Computed values

compound  symmetry  case  method  remark  result
monoclinic AgAu₃Sn  C2/c  -  optB88-vdW  -  density of states within about 0.2 eV of the Fermi level 0.274 states/eV per atom
In3Ga3SeTe5  Cm  neutral Ga-on-In antisite (site 1 of 3), 36-atom cell  HSE06+D3(BJ)  -  calculated widest gap near the Fermi level 1.415 eV; calculated gap between filled and empty levels 1.415 eV
BiSeBr  -  neutral Br vacancy (VBr) in a sheet, 36-atom simulation cell  HSE  doubtful: differences from other cells or methods may come from unequal k-meshes, smearings or other settings  largest spin moment on one atom 0.100 μB
monoclinic CuIrPt₂Ni₄Al₈  C2/m  -  r²SCAN  -  formation energy -0.8 eV/atom
trigonal RhCo (101̄0)  P3̄m1  11.3 Å thick film  GGA-PBEsol  -  work function 4.8 eV
monoclinic K₂SbBr₅ (001)  C2  15.7 Å thick film  HISS  -  ionization energy 6.4 eV
orthorhombic TiMo (100)  Pmmn  11.1 Å thick film  HISS  -  density of states within about 0.2 eV of the Fermi level 0.778 states/eV per atom
Mg2FeCo3  R-3m  -  GGA-PBEsol  -  density of states within about 0.4 eV of the Fermi level 1.087 states/eV per atom; spin polarisation near the Fermi level -41.10 %; largest spin moment on one atom 2.191 μB
rhombohedral In₇P₃As₄  R3m  -  r²SCAN  -  calculated widest gap near the Fermi level 0.401 eV; calculated gap between filled and empty levels 0.401 eV
A15 Ti₃Au  -  substitutional Ir on the Au site (IrAu), 1 out of 8  GGA-PBEsol  -  density of states within about 0.4 eV of the Fermi level 1.105 states/eV per atom
cubic NaIn₂GaF₆  Fm3̄m  -  r²SCAN  -  lattice constant a 8.396 Å
monoclinic Zr₁₀MnSb₅  C2  neutral Sb vacancy (VSb) (next to 10 Zr), 32-atom simulation cell  PBEsol+DMFT  -  largest lasting moment of a d shell in the paramagnet 2.555 μB; largest instantaneous moment of a d shell 3.070 μB
CuPtBiS3  P212121  (001) surface, 6.2 Å film  vdW-DF2  doubtful: it includes the strain energy of another functional's geometry  surface energy 0.3 J/m2
monoclinic Y₆P₂SbAs₃  Cm  -  PET-OMAD-S (machine-learned potential)  -  shear modulus (Hill average) 47.73 GPa; Young's modulus (Hill average) 119.5 GPa; highest zone-centre vibration of the computed cell 284.9 cm⁻¹; energy of mixing from Y3PSb2 and Y3PAs2 in the P-3m1 structure 10.42 meV/atom; Poisson's ratio (Hill average) 0.252; longitudinal speed of sound in a polycrystal 5.136 km/s
monoclinic Sr₄Li₄Cu₃AgO₈  Pm  -  SevenNet-0 (machine-learned potential)  -  volume 15 Å³/atom
Ta2NbW3  Cmmm  neutral W-on-Ta antisite (site 2 of 3), 36-atom cell  r²SCAN  -  density of states within about 0.4 eV of the Fermi level 0.668 states/eV per atom